First-principles data

formula  system  functional  remark  EB, positive when bound, relative to interstitial F 5.2 Å deep in amorphous HfO₂, EF = E_CBM of amorphous HfO₂ [eV]
V_O with added F near the a-HfO₂/a-Al₂O₃ interface  0.1 Å deep in a-Al₂O₃, measured from interface 1  HSE  one site in one model; includes a wider rearrangement of the stack; not checked against measurements  -2.09